When an ultrathin sheet of WMo2Se4Te2 is calculated with revTPSS (remark: doubtful), the ionization potential is 5.5 eV.
We ran SevenNet-0 (machine-learned potential) on Co3SiGe3 (Cm) (remark: doubtful: the cell and its end members may not have kept one structure) and found that its energy of mixing from Co3Ge4 and Co3Si4 in the C2/m structure is -7.935 meV/atom.